Compound  Space group  Case  Functional  Remark  Result  measured
second transition state in the aqueous oxidation of the Si-Sb bond of SiF3-SbH2 (a cluster model of antimony-doped silicon) by peracetic acid  -  3 further explicit waters, etchant at 1 mol/L, multistep oxidation; at this point: Si-O forms, Sb-O forms, Si-Sb breaks, O-O breaks and H transfer  B3LYP-D4/C-PCM  -  Si-Sb distance (bond to the leaving group) 2.691 Å; magnitude of the imaginary frequency 434 cm-1; Si-O distance (forming bond) 2.812 Å; angle between the forming bond and the bond to the leaving group 110 degrees  -
4H-silicon carbide  -  Si-on-C antisite complexed with the C self-interstitial, 4H polytype, charge +1, spin 1/2, on the quasi-cubic site of C, about Cs symmetry, nucleus: Si with 4 C at 1.85 to 1.88 Å, 2.76 Å from the atom with the most spin, mean of 2 alike  HSE  this charge is never the stable one; the isotropic part lacks core polarization  principal ²⁹Si hyperfine value (smallest in size) -80.9 MHz; principal ²⁹Si hyperfine value (middle in size) -81.4 MHz; principal ²⁹Si hyperfine value (largest in size) -107 MHz  -
nitrided SiO2 on the (0001) and (000-1) faces of 4H-SiC  -  Si atom (bonded to 2 N at 1.78 to 1.82 Å and 2 C at 1.92 to 1.95 Å; 2.5 Å from the defect's centre; 1.3 Å into the 4H-SiC from the interface at the C face (000-1) of 4H-SiC) at an O vacancy (charge 0; 0.6 Å into the amorphous SiO2 from the interface at the C face (000-1) of 4H-SiC) in a stack  HSE  one small model of the interface; a lower structure may be missing  intrinsic-atomic-orbital (IAO) charge of Si (ground state) 1.25 e  -
gas-phase dissociative electron attachment e⁻ + Htriaz → triaz⁻ + H  -  parent molecule: 1,3-diisopropyltriazene, triaz: the neutral radical of the 1,3-diisopropyltriazenido ligand  CCSD(T)//ωB97X-D3(BJ)  not checked against measurements  thermochemical threshold energy at 0 K 1.95 eV  -
germanium-I  -  substitutional Au atom, in its lowest form at each charge  DD-r²SCAN  the spin is unsure  transition level above valence band (+1/0) 0.04 eV; pressure coefficient of the transition level's height above the valence band (+1/0) 4 meV/GPa; pressure coefficient of the transition level's depth below the conduction band (+1/0) 44 meV/GPa  Ge (Fd-3m): defect level above the valence band = 0.05 eV (for Au, donor, substitutional)
the reaction Mo(PhEt)2* → Mo(PhEt)* + PhEt* on Mo(321) precovered with 7.8 H per nm²  -  1.67 nm² cell, PhEt: ethylbenzene  RPBE//rev-vdW-DF2  DFT didn't follow the whole path  energy of the transition state less that on the clean surface, both relative to the gas 1.33 eV  -
gallium antimonide-I  -  Ti-on-Ga substitution, net spin 1 μB at charge 0 and 2 μB at charge -1  HSE  such energies were too low in their lab check  vertical emission energy if radiative (electron capture at charge 0) 0.22 eV; vertical photoionization energy (electron release from charge -1) 0.33 eV; vertical emission energy if radiative (hole capture at charge -1) 0.43 eV; vertical photoionization energy (hole release from charge 0) 0.55 eV  -
amorphous InGaZnO_x (In/Ga/Zn molar ratio 4/1/1)  -  In atom (with a share of the trapped electrons; neighbours O at 2.07, 2.10 and 2.19 Å; nearest metal In at 2.66 Å; 1.47 Å from the defect) at an O vacancy (charge 0; the missing O was bonded to 3 In; nearest metals In at 1.5 Å, In at 2.3 Å, In at 2.8 Å, In at 3.8 Å and In at 3.9 Å)  r²SCAN  a learned potential made the glass; includes a lasting rearrangement of the glass  gain of s electrons in the atom's sphere (relative to the same atom without the defect) 0.20  -
magnesia  No. 225  vanadium-on-Mg substitution, net spin 0 μB at charge +3 and 1 μB at charge +2  r²SCAN  such values missed their lab check  relaxation energy (charge +3, from the geometry of charge +2) 0.98 eV; Huang Rhys factor (charge +3, from the geometry of charge +2) 13; effective phonon energy (charge +3, along the +3/+2 configuration coordinate) 69 meV; relaxation energy (charge +2, from the geometry of charge +3) 1.02 eV; Huang Rhys factor (charge +2, from the geometry of charge +3) 13; effective phonon energy (charge +2, along the +3/+2 configuration coordinate) 68 meV  -
iridium  No. 225  surface step with line direction [1-10] on the (110) plane, unreconstructed, one layer high, from the vicinal (3 3 -1) surface with terraces 5.8 Å wide, for the Ir atom with 7 neighbours within 3.25 Å  GGA-PBEsol  -  outward displacement from the bulk site (normal to the vicinal surface) -0.16 Å; mean change in its bond lengths from the bulk -2.4 %; centre of its occupied d states (relative to the Fermi level) -2.94 eV  -
interstitial N2 in amorphous In-Ga-O (In:Ga = 1:2)  -  mean over sites beside voids  r²SCAN  a learned potential made the glass; not checked against measurements; a lower hop is often missed; one hop doesn't show how mobile it is  lowest single-hop barrier (charge 0, N2 moves to another place) 1.67 eV  -
amorphous SiOCN with 11% H (modelled as Si40O40N18C10H14)  -  reaction Si-O + CH3OH → Si-OCH3 + H-O of one molecule with one Si-O bond, at one 1.63 Å bond picked for a low transition state, with the attacked Si bonded to 4 O, and the leaving O to 2 Si at an angle of 156° to the bond, in the product  r²SCAN+rVV10  the glass is a bond-switching model  distance from the attacked Si to the leaving O 2.69 Å; distance from the attacked Si to the molecule's O 1.62 Å; distance from the molecule's O to the transferred H 3.37 Å; distance from the leaving O to the transferred H 0.97 Å  -
reaction H2* → 2 H* on Rh(211) precovered with 2.2 MeCp per nm²  -  1.78 nm² cell  harmonic transition-state theory on RPBE//rev-vdW-DF2  any barrier to entering the layer is left out; no saddle, as the path falls straight to the products  log10 of the reaction probability per collision from the gas (300 °C, if the layer doesn't block it) -2.1  -
amorphous In-Ga-Zn oxide (In:Ga:Zn = 2:1:3)  -  O atom (bonded to 2 Ga and 1 Zn; 3.10 Å from the defect) at interstitial H (charge +1; as a hydroxyl; nearest metals Ga at 2.5 Å, In at 2.5 Å, Ga at 2.8 Å, Zn at 2.9 Å and In at 2.9 Å)  r²SCAN  not checked against measurements; a learned potential made the glass; without the cell's charged background, about 0.2 eV higher per unit of positive charge; with the core hole its sign may differ  initial-state O 1s binding-energy shift (relative to its element's mean in the defect-free film) 0.43 eV; initial-state O 1s binding-energy shift (relative to the same atom without the defect) -0.02 eV  -
gas-phase reaction Ti(OH)3F + H2O → Ti(OH)4 + HF  -  -  PBE0-D3(BJ)//ωB97X-D3(BJ)  the same calculation in ωB97M-V missed its lab check on activation energies; the saddle lies below the separated products  activation enthalpy at 298 K (from separated reactants, singlet path) 28.1 kJ/mol  -
clean (0001) surface of hexagonal La2O3  -  surface O atom (bonded to O and 4 La; 2.3 Å below the adsorbate-free surface's top heavy atom) beside reacted XeF2 (split into Xe (on La) and 2 × F (on La)), coverage 0.83 per nm²  HSE06 ΔSCF on r²SCAN+rVV10 geometries  its lab check passed, but had no case like this; the substrate's O line converged slowly; other products may be lower; a little less sure, as it converged slowly  core-level O 1s binding-energy shift (relative to the substrate's own line) 3.08 eV  -
second transition state in the aqueous cleavage of the Ge-Ge bond of Ge(GeH3)(OH)2-GeH3 (a cluster model of germanium) by F⁻  -  6 further explicit waters, etchant at 1 mol/L, associative path; at this point: Ge-Ge breaks  ωB97M-V/SMD//B3LYP-D4  -  Ge-Ge Wiberg bond order (bond to the leaving group) 0.11; intrinsic atomic orbital charge on the central Ge 1.35 e; intrinsic atomic orbital charge on the leaving Ge -0.38 e  -
amorphous InGaZnO_x (In/Ga/Zn molar ratio 1/4/1)  -  Ga atom (bonded to 4 O at 1.81 to 1.92 Å) (the lower in coupling of 2 such), defect-free, quenched sample 7  r²SCAN  such values missed their lab check; a learned potential made the glass  quadrupole coupling C_Q of ⁷¹Ga -19.1 MHz; field-gradient asymmetry η 0.20  -
In2O3 in the amorphous state  -  O atom (neighbours In at 2.01 Å (which has 5 O), In at 2.08 Å (5 O), In at 2.09 Å (5 O); 2.44 Å from the defect) at an O vacancy (charge +2; the missing O was bonded to 3 In; nearest metals In at 2.1 Å, In at 2.2 Å, In at 2.4 Å, In at 2.8 Å and In at 3.3 Å)  LAK with a full core hole on r²SCAN geometries  such values missed their lab check; a learned potential made the glass  shift of the onset of the O K-edge absorption (relative to the same atom without the defect) 0.00 eV; shift of the centroid of the O K-edge absorption (relative to the same atom without the defect) -0.20 eV  -
Au/Al(111) (single adatom, 1.5% biaxial compression)  -  -  r²SCAN+rVV10  not checked against measurements  hopping diffusion barrier in the easiest direction 0.128 eV; barrier for exchange with a surface atom 0.689 eV  -
amorphous InGaZnO_x (In/Ga/Zn molar ratio 4/2/3)  -  Zn atom (bonded to 4 O; to 5 O without the defect; 2.06 Å from the defect) at an O vacancy (charge 0; the missing O was bonded to 2 In and 2 Zn; nearest metals Zn at 1.8 Å, In at 1.9 Å, Zn at 2.1 Å, In at 2.4 Å and Ga at 3.4 Å)  HSE06 on r²SCAN geometries  such values missed their lab check; a learned potential made the glass  quadrupole coupling C_Q of ⁶⁷Zn 24.4 MHz  -
amorphous InGaZnO_x (In/Ga/Zn molar ratio 3/2/1)  -  O atom (bonded to 1 Ga and 2 Zn at 1.82 to 2.10 Å), defect-free, quenched sample 3  HSE06 on r²SCAN geometries  such values missed their lab check; a learned potential made the glass  quadrupole coupling C_Q of ¹⁷O 4.48 MHz  -
wurtzite gallium(III) nitride  -  Mg-on-Ga substitution complexed with a Zn-on-Ga substitution, in its lowest form at each charge  r²SCAN  the pair may not be bound; not checked against measurements  relaxation volume (charge -2, Fermi level at the valence band top) 5.1 Å³; relaxation volume (charge -2, Fermi level at the conduction band bottom) -6.3 Å³; slope of the formation energy with tensile biaxial strain in the (001) plane (charge -2, Fermi level at the valence band top) -53 meV/%; slope of the formation energy with tensile strain under uniaxial stress along [100] (charge -2, Fermi level at the valence band top, minimum over orientations) -19 meV/%; slope of the formation energy with tensile strain under uniaxial stress along [100] (charge -2, Fermi level at the valence band top, maximum over orientations) -16 meV/%  -
reaction Al(CH3CH(CH2)CH3)3* → Al(CH3CH(CH2)CH3)2* + CH3CH(CH2)CH3* on Al-terminated θ-CuAl2(001) precovered with 5.5 I per nm²  -  1.83 nm² cell  harmonic transition-state theory on optB88-vdW//rev-vdW-DF2  the same calculation in rev-vdW-DF2 missed its lab check on clean surfaces' barriers; it may split as it lands; the surface itself rearranges; the layer rearranges into a higher form than its reference, and a lower one may exist; the search may have missed a lower arrangement of the layer; only an estimate, as no saddle converged; may be too fast, as any rise to the separated fragments isn't counted  log10 of the forward rate constant in s⁻¹ (200 °C) 1.7; log10 of the forward rate constant in s⁻¹ (300 °C) 3.4; log10 of the forward rate constant in s⁻¹ (400 °C) 4.6  -